Computed values

With r2SCAN+rVV10, we obtain for P6_3/mmc Ti3Al(10-10) on P6_3mc BeO(11-20) a minimum distance across the interface d_min of 2.12 Å and an interface dipole potential step ΔV of 0.22 eV.
With r2SCAN+rVV10, we obtain for P63/mcm Ti5Si3(10-10) on F-43m TiPtSn(110) a minimum distance across the interface d_min of 2.60 Å and an interface dipole potential step ΔV of -0.76 eV.
With r2SCAN with HSE06 band edges, we obtain for AuAl2 in contact with β-Ga2O3(001) (remark: this method failed its lab check) an n-type Schottky barrier of 0.03 eV and a p-type Schottky barrier of 4.16 eV.
With r2SCAN+rVV10, we obtain for R-3m Pt3Te4(0001) on Pnnm RuAs2(010) a minimum distance across the interface d_min of 2.70 Å and an interface dipole potential step ΔV of -0.14 eV.
With r2SCAN+rVV10 with HSE06 band edges, we obtain for Pca21 CoAsS(010) on Fm-3m K2O(111) a valence-band offset (CoAsS minus K2O) of -0.55 eV and a conduction-band offset (CoAsS minus K2O) of -1.98 eV.
Calculations on Pm-3m TaIr3(110) on P2_13 RuSi(110) with r2SCAN+rVV10 (remark: this method failed a lab check: work of separation) yield a work of separation (WoS) of 5.16 J/m².
Calculations on Cmcm CaTi2O4(021) on F-43m AlSb(110) with r2SCAN+rVV10 yield a minimum distance across the interface d_min of 1.83 Å and an interface dipole potential step ΔV of -0.51 eV.
With r2SCAN+rVV10 with HSE06 band edges, we obtain for Cmc2_1 Bi2SiO5(110) deposited on P-4m2 Ga2AsP(112) [zincblende (110)] a valence-band offset (Bi2SiO5 minus Ga2AsP) of -2.57 eV.
Calculations on TiSi in contact with diamond(110) with r2SCAN with HSE06 band edges (remark: this method failed its lab check) yield an n-type Schottky barrier of 4.16 eV and a p-type Schottky barrier of 1.13 eV.
With r2SCAN+rVV10, we obtain for P2_1/c La2Si2O7(011) on P-4m2 AlGaAs2(112) [zincblende (110)] a work of separation (WoS) of 0.82 J/m², a minimum distance across the interface d_min of 1.80 Å and an interface dipole potential step ΔV of -1.16 eV.
Calculations on ScSe on 3C-SiC(110) with r²SCAN yield an interface energy of 2.13 J/m².
Calculations on the In0.375Ga0.625P0.3125Sb0.6875/Cd0.5Mg0.5Se0.6875Te0.3125 interface, coherently strained to (110)-oriented InAs with HSE06 + spin-orbit coupling yield a valence-band offset (In0.375Ga0.625P0.3125Sb0.6875 minus Cd0.5Mg0.5Se0.6875Te0.3125) of 1.202 eV and a calculated band gap Eg of Cd0.5Mg0.5Se0.6875Te0.3125 of 1.923 eV.